First-principles data

crystal	system	theory	remark	HOMO level of the slab's upper half relative to vacuum [eV]	vacuum-referenced CBM projected on the upper half of the slab [eV]
(0001)-oriented α-quartz SiO2 with 2 F in place of each of 7.0 O atoms per nm² of its originally bare, siloxane-bridged surface	1.44 nm² cell	HSE06//r2SCAN+rVV10	a rebuilt layer, which a real surface needn't reach	-10.56	-1.89
4H-SiC(0001), with one H on each top Si atom, after adsorbing 4.1 HF per nm²	0.98 nm² cell	HSE06//r2SCAN+rVV10	a rebuilt layer, which a real surface needn't reach; on the hexagonally stacked one of this polytype's two terraces; r2SCAN+rVV10 missed its lab check on level shifts	-7.19	-3.58
HCl-adsorbed bixbyite In2O3(111) (10.1 HCl/nm², initially bare)	1.78 nm² cell	HSE06//r2SCAN+rVV10	a rebuilt layer, which a real surface needn't reach	-8.49	-5.40
initially bare β-Si3N4(10-10), after adsorbing 13.6 Cl per nm²	1.32 nm² cell	HSE06//r2SCAN+rVV10	a rebuilt layer, which a real surface needn't reach	-6.08	-4.50
α-Al2O3(0001) (initially bare) at a coverage of 2.9 HBr/nm²	1.37 nm² cell	HSE06//r2SCAN+rVV10	-	-8.15	-2.58
a rearranged form of fluorinated monoclinic ZrO2(-111), with F, after adsorbing 1.5 HF per nm²	1.33 nm² cell	HSE06//r2SCAN+rVV10	-	-10.33	-3.95
H-capped Si(100)-(2×1) dimer surface, one H per dimer atom, after I substitution of 3.4 H per square nanometre	1.18 nm² cell	HSE06//r2SCAN+rVV10	r2SCAN+rVV10 missed its lab check on level shifts	-6.01	-4.18
hydroxylated rutile SnO2(110), with 4.7 terminal OH and 4.7 bridging OH per nm², after adsorbing 3.1 HF per nm²	1.29 nm² cell	r2SCAN+rVV10	sensitive to the slab's thickness	-7.35	-5.10
aminated monoclinic HfO2(001) with bridging NH2 at 3.8 per nm² and bridging OH at 3.8 per nm²	1.05 nm² cell	r2SCAN+rVV10	-	-5.93	-1.74
initially bare Si0.5Ge0.5(100), with buckled dimers (p(2×2)), after adsorbing 1.6 HCl per nm²	1.23 nm² cell	r2SCAN+rVV10	one random arrangement of the alloy; this method missed its lab check on level shifts	-5.46	-4.91
clean (110) surface of rutile-phase TiO2 following HCl adsorption to a coverage of 5.2 molecules/nm²	1.15 nm² cell	HSE06//r2SCAN+rVV10	a rebuilt layer, which a real surface needn't reach; sensitive to the slab's thickness	-8.18	-5.12
HF/β-Ga2O3(010) (reconstructed, initially bare, HF coverage 5.1 nm⁻²)	1.37 nm² cell	HSE06//r2SCAN+rVV10	a rebuilt layer, which a real surface needn't reach	-9.26	-3.90
initially bare AlN(10-10), after adsorbing 6.5 HF per nm²	0.93 nm² cell	HSE06//r2SCAN+rVV10	-	-9.19	-2.88
GaN(0001) with 75% of the surface Ga atoms terminated by OH and 25% by H2O, after replacement of 1.0 OH/nm² with Br	1.05 nm² cell	r2SCAN+rVV10	the polar slab has an unscreened field; the starting surface has a lower form	-6.66	-3.17
reconstructed, F-bearing fluorinated wurtzite ZnO(10-10) after substitution of F for O (0.7 O sites per nm², 2 F per site)	1.34 nm² cell	HSE06//r2SCAN+rVV10	a rebuilt layer, which a real surface needn't reach	-8.42	-5.14
HF-adsorbed bixbyite Y2O3(111) (6.2 HF/nm², initially bare)	1.94 nm² cell	HSE06//r2SCAN+rVV10	a rebuilt layer, which a real surface needn't reach	-6.09	-1.02